compound  symmetry  system  functional  remark  result
FrPbF3  R3c  -  DFT (PBEsol)  -  mean clamped-ion dielectric constant 3.162; directionally averaged long-wavelength refractive index 1.778; signed birefringence (n_ε − n_ω) -0.001
NaAcPb2Se3S  No. 71  -  DFT (r2SCAN)  doubtful  mean clamped-ion dielectric constant 10.25; directionally averaged long-wavelength refractive index 3.201
NaLuTe2  No. 166  -  DFT (PBEsol)  -  mean clamped-ion dielectric constant 7.825; directionally averaged long-wavelength refractive index 2.797
alpha-Zn2V2O7  -  -  r2SCAN+D3(BJ)-ATM  -  mean clamped-ion dielectric constant 4.148; directionally averaged long-wavelength refractive index 2.037
CaMgAsN3  P21  -  r2SCAN+D4  -  mean clamped-ion dielectric constant 4.564; directionally averaged long-wavelength refractive index 2.136
La2Pd2O5  No. 84  -  DFT (r2SCAN)  -  mean clamped-ion dielectric constant 6.573; directionally averaged long-wavelength refractive index 2.564
Tl6WO12  No. 148  keeping the Sc6WO12 lattice  r2SCAN+D3(BJ)-ATM  doubtful  mean clamped-ion dielectric constant 5.927; directionally averaged long-wavelength refractive index 2.435
BiNbO4  No. 13  -  AM05  -  mean clamped-ion dielectric constant 6.919; directionally averaged long-wavelength refractive index 2.630